Calculated properties

Compound	Space group	Theory	Modulus of elasticity in shear [GPa]	Young's modulus [GPa]
Sc₆CuN₄	I4/mmm	r2SCAN meta-GGA	103	252